First-principles data

formula	symmetry	system	functional	result
Al4Sb3As	P-43m	N on As's site, an ordered alloy	r²SCAN+rVV10	nitrogen Bader net charge at a total defect charge of 0 -2.47 e
zinc-blende CdTe	F-43m	N on Te's site	r²SCAN+rVV10	nitrogen Bader net charge at a total defect charge of -1 -1.32 e